Q: What does HSEsol give for BaAs₂S₄ in Cc?
A: The magnetization M is 0.0 μB per atom.